Computed values

clean CoSi2(111) with the surface stacking sequence Si/Co/Si, surface Co atom (bonded to 7 Si, and to Cl of the adsorbate; 0.4 Å below the adsorbate-free surface's top heavy atom) beside intact adsorbed MoOCl4, θ = 0.91 nm⁻² / r2SCAN ΔSCF on r2SCAN+rVV10 geometries (remark: its lab check passed, but had no case like this; partly dissociated, with a bond stretched by over 18%; its calibration, in a metal, may not carry over; at best metastable, as a reacted form is lower) / Co 2p3/2 binding energy (referenced to the Fermi level, calibrated to one measured line): 778.27 eV
adsorbate-free Co(0001), surface Co atom (bonded to 9 Co, and to W of the adsorbate; 0.1 Å below the adsorbate-free surface's top heavy atom) beside reacted WOCl4 (split into Cl3OW (on Co) and Cl (on Co)), θ = 1.19 nm⁻² / PBEsol ΔSCF on r2SCAN+rVV10 geometries (remark: its lab check passed, but had no case like this; its calibration, in a metal, may not carry over; other products may be lower; about the mean of a spin-split line) / Co 2p3/2 binding energy (referenced to the Fermi level, calibrated to one measured line): 778.51 eV